First-principles data

Calculations on a (100) slab of orthorhombic strontium zinc oxide (SrZnO<sub>2</sub>) [Pnma, orthorhombic] (11.6 Å slab) with hybrid DFT (HSE06) yield an ionization potential of 5.9 eV. With hybrid DFT (HSE06), we obtain for triclinic Ca<sub>3</sub>SiO<sub>4</sub>Br<sub>2</sub> [P-1, triclinic] a calculated smallest direct gap of 5.776 eV.